Calculated properties

compound	symmetry	theory	shortest center-to-vertex distance in the C coordination polyhedron [Å]	longest C–neighbour distance in the first coordination sphere [Å]
C2H6Se6	#14	HSE06+D3	1.461	1.461
monoclinic benzene (C6H6)	-	HSE06+D3	1.083	1.083